compound & symmetry & case & functional & remark & result \\
\hline
cubic BAs & - & Zn-for-B substitution, in its lowest form at each charge & DD-r²SCAN & not checked against measurements & triply degenerate eigenvalue of the elastic dipole tensor (q = -1, EF = Ev, > 0 for dilatation of the crystal) 12.9 eV \\
3C-SiC & F-43m & interstitial Mo, in the lowest form on its migration path & r²SCAN & not checked against measurements & principal value of the isotropic elastic dipole tensor, P, for q = 0 (positive = expansive) 27.0 eV \\